Computed values

NbW3Co2Ni2Ge4 (Pm) was studied in LDA (remark: doubtful: it includes the strain energy of another functional's geometry), where its ΔH_mix relative to NbW3Ni4Ge4 (Pm) and NbW3Co4Ge4 (Pm) equals 9.019 meV per atom.